Computed values

Crystal; Theory; Remark; Static εr
monoclinic Ba2CuSi2O7; r²SCAN and HSE06; has imaginary modes; 10